{"formula": "PbSnS2", "sg": "P21/m", "xc": "r²SCAN+rVV10", "volume per atom [Å3/atom]": 25.3}
{"formula": "tetragonal Cr2Mn2Ge2N", "sg": "I-4m2", "xc": "r²SCAN+rVV10", "bulk modulus [GPa]": 102}